Calculated properties

DFT-PBE gives a freestanding sheet of Ti₃ZrS₈ an ionization energy of 5.97 eV. DFT-PBE predicts that A15 GaV₃ has a density of states within about 0.2 eV of the Fermi level of 1.800 states/eV per atom, a spin polarisation near the Fermi level of -4.62 % and a largest spin moment on one atom of 0.178 μB. MACE-MPA-0 (machine-learned potential) predicts that cubic HfCaO₃ has a volume of 13.8 Å³/atom. r2SCAN+D3(BJ) gives ZnC2S4 (P21/c) (-1% uniaxial strain along [001]) a lattice constant a of 6.287 Å, a lattice constant b of 6.120 Å, a lattice constant c of 7.503 Å, a density of 2.817 g/cm³, a mean distance to the nearest neighbour of 1.724 Å and a shortest distance from S to its first shell of neighbours of 1.675 Å. PET-OMat-S (machine-learned potential) gives TiN ((001) in-plane biaxial strain of -0.75%) a lowest optical phonon at the zone centre (negative if imaginary) of 475.4 cm⁻¹. PET-MAD-S 1.6+D3(BJ) (machine-learned potential) gives SnCdCa₂F₈ (P4mm) a lowest optical phonon at the zone centre (negative if imaginary) of -95.54 cm⁻¹. DFT (LDA) gives CdO (Fm-3m) (remark: doubtful) a density of states within about 0.2 eV of the Fermi level of 0.045 states/eV per atom. PET-OMat-S (machine-learned potential) gives MnGeS₂ (C2/m) a bulk modulus of 62 GPa.